Calculated properties

tetragonal NaIr2Si2 (I4/mmm)
functional: r2SCAN
magnetic moment: 0.0 μB per atom

triclinic Ti5Sn5O14 (P1)
functional: r2SCAN+U+rVV10
magnetic moment: 0.0 μB per atom

tetragonal Sr2PoO (P4/nmm)
functional: r2SCAN
magnetic moment: 0.0 μB per atom

Mn2As3O6Br (P2/c)
functional: r2SCAN+U+rVV10
magnetic moment: 0.0 μB per atom

orthorhombic Sr2CaF6 (Immm)
functional: r2SCAN+rVV10
magnetic moment: 0.0 μB per atom

orthorhombic ScRhSi (Pnma)
functional: r2SCAN+rVV10
magnetic moment: 0.0 μB per atom

cubic Ce3SiI3 (I4132)
functional: r2SCAN
remark: the magnetic order is undecided
magnetic moment: 0.0 μB per atom

monoclinic Cu15Mg8CoO32 (C2/m)
functional: r2SCAN+U
remark: the magnetic order is undecided
magnetic moment: 0.0 μB per atom